Calculated properties

Compound  Symmetry  Case  Functional  Atomic volume [Å3/atom]
CdHgAs$_2$P$_2$  C2, monoclinic  m/n superlattice, m = 1, n = 1  DFT (PBEsol)  23.3